Simulation summary

Within r2SCAN+rVV10, an N atom (bonded to 2 C and Hf; one of 4 alike) of intact adsorbed Hf(NEtMe)4 on Si(100)-(2×1), with one OH and one H on each dimer, and every OH on the same side of the row (coverage 0.42 per nm²) (remark: the surface is metastable, as it has a lower form; at best metastable, as a reacted form is lower) is found to have a bonded N–C distance of 1.45 Å, a bonded N–Hf distance of 2.02 Å and a vertical position with respect to the top non-H surface atom prior to adsorption of 4.4 Å.
the gas-phase abstraction TiCpCl3 + SiCl3 → TiCpCl2 + SiCl4 was studied in ωB97X-D3(BJ), where its reacting Ti-Cl bond length in reactant 1 equals 2.21 Å, its first-reactant Mayer bond order for the Ti–Cl bond that undergoes reaction equals 1.14 and its q_Hirshfeld(Ti) in the first reactant equals 0.35 e.
An O atom (bonded to 2 Ga and 1 Zn; 3.09 Å from the defect) at an O vacancy holding one H (charge +1; as H on metal; the missing O was bonded to 1 In, 1 Ga and 1 Zn; nearest metals Ga at 1.9 Å, In at 2.2 Å, Zn at 2.2 Å, Ga at 3.4 Å and Ga at 3.6 Å) in amorphous In-Ga-Zn oxide (In:Ga:Zn = 1:4:1) was studied in DFT-r2SCAN (remark: such values missed their lab check; a learned potential made the glass), where its ¹⁷O C_Q equals 6.04 MHz and its quadrupolar asymmetry equals 0.43.
C(O)–Sc(Hf) in monoclinic hafnium oxide (charge +2, spin 1/2, on the O site with 3 Hf at a mean 2.08 Å, about C1 symmetry, nucleus: Hf with 6 O at 2.07 to 2.20 Å and 1 C at 2.29 Å, 2.29 Å from the atom with the most spin) was studied in PBEsol on HSE06 geometries, where its N↑ − N↓ in the atom's Voronoi cell equals 0.100 electrons.
Within HISS, oxygen interstitial close to the SiO2/Si3N4 interface (0.5 Å into the amorphous SiO2 from interface 2, bonded to 2 Si at charge +2, bonded to 2 Si at charge -2, Fermi level at the VBM of amorphous Si3N4, against O2 molecules) (remark: one site in one model; its depth differs with its charge; not checked against measurements) is found to have a defect formation energy E_f for q = -2 of 4.23 eV.
Within DFT-r2SCAN, an O atom (bonded to 2 Ga and 2 Zn; 3.76 Å from the defect) at interstitial H (charge +1; as a hydroxyl; nearest metals Ga at 2.4 Å, Zn at 2.5 Å, Zn at 2.6 Å, Zn at 2.8 Å and Ga at 2.9 Å) in amorphous Ga-Zn-O with Ga:Zn = 1:2 (remark: such values missed their lab check; a learned potential made the glass; includes a lasting rearrangement of the glass) is found to have a ¹⁷O C_Q of -3.51 MHz and a quadrupolar asymmetry of 0.21.
Within optB88-vdW//rev-vdW-DF2, the reaction Ru(C2H5)Cp(CO)2* → Ru(cyclo[CCHCHCHCH])(C2H5)(CO)2* + H* on Ru(0001) precovered with 5.0 C2H5 per nm² (1.59 nm² cell) (remark: the same calculation in rev-vdW-DF2 missed its lab check on clean surfaces' barriers; the layer rearranges into a higher form than its reference, and a lower one may exist; the search may have missed a lower arrangement of the layer; any barrier to entering the layer is left out) is found to have an ETS − E(gas-phase reactant) of -0.67 eV.
gaseous VBr (name: vanadium monobromide) was studied in binary-encounter-Bethe (BEB) theory on Hartree-Fock orbitals with an ωB97M-V threshold (remark: not checked against measurements; its ionization threshold is unsure), where its total EI cross section (50 eV) equals 9.96 Å², its total EI cross section (70 eV) equals 9.88 Å², its total EI cross section (100 eV) equals 9.24 Å², its total EI cross section (200 eV) equals 7.09 Å², its total EI cross section (500 eV) equals 4.13 Å² and its total EI cross section (1000 eV) equals 2.50 Å².